reaction Ir(CH2CHCHCH2)Cp(g) + 10 H2O(g) → Ir(s) + CH2CHCHCH2(g) + 5 CO2(g) + 25/2 H2(g); ωB97M-V with measured sublimation enthalpies (remark: this method missed its lab check); ΔH(298 K) of reaction 3.34 eV
Rh(acac)(cod) adsorbed on Rh(211) precovered with 4.5 Si per nm², 1.78 nm² cell, acac: acetylacetonate, cod: 1,5-cyclooctadiene; optB88-vdW//rev-vdW-DF2 (remark: the same calculation in rev-vdW-DF2 missed its lab check on clean surfaces; the clean surface was searched harder than the layer; it binds differently on the clean surface); ΔE_ads relative to the clean surface (positive = weaker adsorption) 0.26 eV